DD-r2SCAN gives the Cl–Bi complex ($\mathrm{Cl_{i}}$–$\mathrm{Bi_{Si}}$) in diamond cubic silicon (Fd$\bar{3}$m) (total spin moment of 1 μB in the +1 charge state and 0 μB in the 0 charge state) (remark: it has rearranged away from the named sites; one charge is never the lowest (negative U); the pair isn't bound at some charges; other motions may carry the capture; such barriers missed their lab check, and real ones can be far lower) a Marcus capture barrier (hole capture at charge 0) of 0.20 eV.